DFT results

| Formula | Case | Method | Remark | Result |
|---|---|---|---|---|
| the aqueous cleavage of the Ge-Ge bond of Ge(GeH3)2(OH)-GeH3 (a cluster model of germanium) by NH2O⁻ | 3 further explicit waters, etchant at 1 mol/L, associative path | ωB97M-V/SMD//B3LYP-D4 | this method missed its lab check; no saddle was found, so a constrained structure stands in for it | relative electronic energy of TS2 (Ge–Ge scission, separated reactants = 0) -4.4 kJ/mol |
| cleavage of the Si-N bond of SiF2-NH in ring SiF2NH(SiH2NH), a cluster model of silicon nitride, by HF plus H3O⁺ in water | reactants plus 3 explicit H2O, preformed etchant complex conc. 1 M, associative mechanism | ωB97M-V/SMD//B3LYP-D4 | this method missed its lab check; a structure keeps a stray imaginary mode | electronic energy change from the isolated reactants to transition state 2 (Si-N bond dissociation) -147.2 kJ/mol |
| rupture of the Si–N linkage of Si(NHSiH3)2F-NHSiH3, a molecular model of silicon nitride, by HF together with H3PO4 in aqueous medium | reactants plus 3 explicit H2O, preformed etchant complex conc. 1 M, associative mechanism | ωB97M-V/SMD//B3LYP-D4 | this method missed its lab check | electronic energy of the second saddle point (H transfer) relative to the separated-reactant asymptote -73.3 kJ/mol |
| wet-etch step in which HF in water breaks the Si–Si bond of the SiH3-SiH3 model of silicon | 1 M etchant, 4 more waters treated explicitly, associative channel | ωB97M-V/SMD//B3LYP-D4 | this method missed its lab check; a structure keeps a stray imaginary mode | ΔE(TS2) relative to separated reactants, Si-Si bond cleavage with H transfer 60.7 kJ/mol |
| aqueous-phase Si-C oxidation of SiF3-CH2SiH3 (cluster model of either SiC or SiCO) by H2SO5 | nonconcerted oxidation, 3 additional explicit H₂O, 1 M preformed etchant complex | ωB97M-V/SMD//B3LYP-D4 | this method missed its lab check; probably too high, as this functional overestimates saddles with a long O-O bond | ΔE(TS2) relative to separated reactants, C-O formation with Si-C and O-O cleavage and H transfer 89.0 kJ/mol |